First-principles data

reaction Al(N(CH3)2)2(acac)* → Al(N(CH3)2)2* + acac* on Al-terminated RuAl(100), acac: acetylacetonate by RPBE//rev-vdW-DF2 (remark: this method puts whole depositions too far uphill) → reaction energy (each species adsorbed separately) 0.70 eV
silicon, substitutional Tl (Tl_Si), charge 0, spin 1/2, about C3v symmetry, nucleus: Si with 3 Si at 2.33 Å and 1 Tl at 2.64 Å, with the most spin by PBEsol on HSE06 geometries (remark: probably depends on the cell's size; the isotropic part lacks core polarization) → isotropic ²⁹Si hyperfine coupling a -22.7 MHz, axial ²⁹Si hyperfine coupling b (A∥ = a + 2b) -15.5 MHz
Cu native-oxide surrogate, Cu2O(100) with 5.6 bridging OH per square nanometer, reaction HfCl4 → HfCl3* + Cl* at a full inhibitor layer of (dimethylamino)trimethylsilane (bound by SiMe3(NMe2) + H* → SiC3H9* + C2H7N; 2.8 per nm²), 1.43 nm² supercell, gas pressure 10 Pa by transition-state theory on HSE06-D3(BJ)//r²SCAN+rVV10 (remark: not checked against measurements; with estimated vibrations) → Arrhenius activation energy of the reaction from the adsorbed state (250 °C) 1.05 eV, log10 of the rate constant of the reaction from the adsorbed state in s⁻¹ (250 °C) 0.9, log10 of the reaction probability per collision (250 °C) -11.9
surface reaction CH3CHCH3* → CH3CCH3* + H* on the Al-terminated γ-TiAl(110) surface by rev-vdW-DF2 → C-H distance in the transition state (breaking bond) 1.74 Å, magnitude of the transition state's imaginary frequency (rigid slab) 841 cm-1, net Bader charge on the adsorbate in the transition state -1.27 e, zero-point correction to the forward barrier -0.21 eV
amorphous form of InGaZnO4, O atom (bonded to 1 In, 2 Ga and 1 Zn; 2.59 Å from the defect) at interstitial H (charge -1; as H on metal; nearest metals Zn at 1.6 Å, Zn at 1.7 Å, In at 3.2 Å, In at 3.2 Å and Ga at 3.3 Å) by LAK on r²SCAN geometries (remark: such values missed their lab check; a learned potential made the glass; usually not the lowest form at this charge) → quadrupole coupling C_Q of ¹⁷O -1.74 MHz
CaF2 (111), reaction Ca* + F* + HBr(g) → CaBr* + HF(g) at a top Ca atom (originally bonded to 7 F), 1.52 nm² surface cell by HSE06-D3(BJ)//r²SCAN+rVV10 (remark: not checked against measurements) → reaction energy of the ligand's uptake -0.45 eV
Pd2Si (P-62m), N migration by the interstitial mechanism, at the highest saddle for diffusion in three dimensions, N next to 2 Si and 3 Pd by r2SCAN → Bader charge of N -1.74 e, Bader volume of N 10.4 Å³
one added water molecule (whole or as two hydroxyls) in amorphous In-Ga oxide (In:Ga = 1:1), at a site beside a void where it rests at charge 0 as two hydroxyls, with O bonded to In at 2.16 Å, In at 2.31 Å, In at 2.50 Å, and O bonded to Ga at 1.95 Å, In at 2.35 Å, In at 2.38 Å, Fermi level at the conduction band minimum, against water vapour by HSE06 (relaxed in HSE06) (remark: a learned potential made the glass; not checked against measurements, and a related check on crystals missed; without dispersion; one site in one model) → formation energy (charge 0) -0.70 eV
amorphous form of Ga2O3, O vacancy holding one H (charge 0; as H on metal; the missing O was bonded to 3 Ga; nearest metals Ga at 1.7 Å, Ga at 1.9 Å, Ga at 2.1 Å, Ga at 2.8 Å and Ga at 3.1 Å) by r2SCAN (remark: not checked against measurements; a learned potential made the glass; this form is never the stable one in HSE06) → standard deviation of the whole ESR pattern from In, Ga and H hyperfine splittings 110.3 mT, standard deviation of the whole ESR pattern from In, Ga and H hyperfine splittings (without the nucleus that adds most) 50.6 mT, participation ratio of the spin (as a share of a cell of about 180 atoms) 0.042
initially bare α-Al2O3(0001), after replacing 10.2 O per nm² by 2 F each, removal of one surface atom as AlF3(g), 1.37 nm² cell by rev-vdW-DF2//r²SCAN+rVV10 (remark: not checked against measurements; a rebuilt layer, which a real surface needn't reach; an upper bound) → removal energy (at the easiest site found, with any ligands taken from the surface) 2.37 eV
cubic tantalum nitride (Fm-3m), random substitution of nitrogen by carbon, N-site fraction 6%, overall site fraction 2.9/100 by r²SCAN on PBEsol geometries (remark: the perfect host distorts too) → rough share of the projected density of states at the Fermi level (on Ta) 87 %, rough share of the projected density of states at the Fermi level (on N) 12 %, rough share of the projected density of states at the Fermi level (on C) 1 %
bixbyite indium oxide (Ia-3), F–vacancy defect pair (F_O–V_O), charge +1, atom: F with 4 In at 2.21 to 2.52 Å and 5 O at 2.72 to 2.84 Å, part of the defect by PBEsol ΔSCF on r²SCAN geometries (remark: such values missed their lab check, which had only other elements) → core-level F 1s binding-energy shift (relative to F on O's site at charge +1) -0.21 eV
gaseous RhCp(CO)(PF3)⁺, doublet, cation of: carbonyl(cyclopentadienyl)(trifluorophosphine)rhodium by ωB97X-D3(BJ) → zero-point energy 2.860 eV
monoclinic hafnium oxide (P2_1/c), Mo replacing Hf (Mo_Hf), charge -1, spin 3/2, about C1 symmetry, nucleus: O with 2 Hf at 2.00 to 2.11 Å and 1 Mo at 2.02 Å, 2.02 Å from the atom with the most spin by r²SCAN on HSE06 geometries → quadrupole coupling eQVzz/h of ¹⁷O -1.37 MHz, net spin on the atom (in its Voronoi cell) 0.093 electrons
gas-phase reaction HN(CH3)2 → CH3NCH2 + H2 by transition-state theory on ωB97M-V//PBE0-D3(BJ) with Lindemann falloff (remark: this method missed its lab check on main-group rates) → log10 of the rate constant in s⁻¹ (300 °C, in 100 Pa of N2) -25.6
gaseous Mo(cod)(CO)2, name: dicarbonyl(1,5-cyclooctadiene)molybdenum by ωB97X-D3(BJ) → zero-point energy 5.470 eV